DFT results

Ba2ScTaO6 [P4/mmm] (+1% biaxial strain in the (110) plane) was studied in PBE, where its average volume per atom equals 15 Å^3/atom.
Within MACE-MPA-0 (machine-learned potential), monoclinic TiMoHf2O8 [Pm] (remark: not the ground state) is found to have an average volume per atom of 11 Å^3/atom.
Within PBE, trigonal Zn2CdMgS4 [P3m1] is found to have an average volume per atom of 22 Å^3/atom.
Within PBE, orthorhombic LaYO3 [Pnma] (started as Pnma) is found to have an average volume per atom of 15 Å^3/atom.